First-principles data

With HSE06 on r²SCAN+rVV10 geometries, we obtain for α-In₂Se₃-type monolayer GaInSe₃ (Se-Ga-Se-In-Se, bottom to top) (relaxation started from the polar configuration with the tetrahedral metal site below the octahedral one) (remark: not checked against measurements) an out-of-plane 2D polarisation (positive upwards) of -12.72 pC/m and an electric potential of the vacuum above relative to the vacuum below of -1.436 V.